crystal	space group	system	method	remark	result
wolfram	Im-3m	F hopping between interstitial positions, F2 atmosphere at 1 bar, treated as a dilute solid solution with no compound precipitation	r²SCAN + harmonic transition-state theory	not checked against measurements	common logarithm of the permeability coefficient in atoms per metre per second at 100 °C -26.1; common logarithm of the permeability coefficient in atoms per metre per second at 400 °C -6.6; common logarithm of the permeability coefficient in atoms per metre per second at 800 °C 2.6
TiAl3	I4/mmm	B migration by the interstitial mechanism, in the fastest direction, within the (001) plane, under 1 bar each of B2H6 and H2, as if the solution stayed dilute and no compound formed	RPBE + harmonic transition-state theory on rescaled r²SCAN geometries and vibrations	not checked against measurements; beyond the dilute limit, so only a formal value	common logarithm of the permeability coefficient in atoms per metre per second at 400 °C 11.5; common logarithm of the permeability coefficient in atoms per metre per second at 800 °C 17.6
copper dialuminide	I4/mcm	He hopping between interstitial positions, along the fastest direction [001], He pressure of 1 bar, assuming a dilute solution and no compound formation	RPBE + harmonic transition-state theory on rescaled r²SCAN geometries and vibrations	not checked against measurements	common logarithm of the permeability coefficient in atoms per metre per second at 100 °C -21.2; common logarithm of the permeability coefficient in atoms per metre per second at 400 °C -4.5; common logarithm of the permeability coefficient in atoms per metre per second at 800 °C 3.2
ScAl	Pm-3m	O hopping between interstitial positions, O2 atmosphere at 1 bar, treated as a dilute solid solution with no compound precipitation	PBEsol + harmonic transition-state theory on rescaled r²SCAN geometries and vibrations	not checked against measurements; beyond the dilute limit, so only a formal value	common logarithm of the permeability coefficient in atoms per metre per second at 100 °C 52.7; common logarithm of the permeability coefficient in atoms per metre per second at 400 °C 37.3; common logarithm of the permeability coefficient in atoms per metre per second at 800 °C 30.2
copper	Fm-3m	P hopping between interstitial positions, P2 atmosphere at 1 bar, treated as a dilute solid solution with no compound precipitation	RPBE + harmonic transition-state theory on rescaled r²SCAN geometries and vibrations	not checked against measurements	common logarithm of the permeability coefficient in atoms per metre per second at 100 °C -9.3; common logarithm of the permeability coefficient in atoms per metre per second at 400 °C 2.9; common logarithm of the permeability coefficient in atoms per metre per second at 800 °C 8.7
elemental tantalum	Im-3m	F hopping between interstitial positions, HF and H2 partial pressures of 1 bar each, dilute-solution approximation, compound formation neglected	r²SCAN + harmonic transition-state theory	not checked against measurements	common logarithm of the permeability coefficient in atoms per metre per second at 100 °C -1.4; common logarithm of the permeability coefficient in atoms per metre per second at 400 °C 7.1; common logarithm of the permeability coefficient in atoms per metre per second at 800 °C 11.1
cobalt metal	P63/mmc	N hopping between interstitial positions, FM order, maximum over all directions, reached in the (001) plane, NH3/H2 atmosphere with 1 bar of each gas, extrapolated from the dilute limit with compound formation suppressed	PBEsol + harmonic transition-state theory on rescaled RPBE geometries and vibrations	the same calculation in RPBE missed its lab check on diffusivities	common logarithm of the permeability coefficient in atoms per metre per second at 100 °C -8.1; common logarithm of the permeability coefficient in atoms per metre per second at 400 °C 6.2; common logarithm of the permeability coefficient in atoms per metre per second at 800 °C 13.0
elemental ruthenium	P63/mmc	Cl hopping between interstitial positions, fast-diffusion direction, little anisotropy, HCl/H2 atmosphere at 1 bar per gas, dilute-limit model excluding compound formation	RPBE + harmonic transition-state theory on rescaled r²SCAN geometries and vibrations	not checked against measurements; the small cell strains the interstitial, raising its energy; the small cell strains the saddle, raising its energy	common logarithm of the permeability coefficient in atoms per metre per second at 100 °C -99.6; common logarithm of the permeability coefficient in atoms per metre per second at 400 °C -47.7; common logarithm of the permeability coefficient in atoms per metre per second at 800 °C -23.5